Simulation summary

Calculations on a surface Mo atom (bonded to H and 10 Mo, and to B of the adsorbate; 0.1 Å above the adsorbate-free surface's top heavy atom; one of 2 alike) beside the adsorbed product of the step B2H6 → H* + B2H5* (B2H6 dissociates at its B-H bond) on bare (110)-oriented molybdenum surface (adsorption density 0.89 nm⁻²) with RPBE ΔSCF on r2SCAN+rVV10 geometries (remark: its lab check passed, but had no case like this; the product may have lower forms) yield a Mo 3d5/2 core-level binding energy relative to EF (calibrated against one experimental peak) of 227.73 eV and a Mo 3d5/2 core-level shift with respect to the substrate line of -0.16 eV.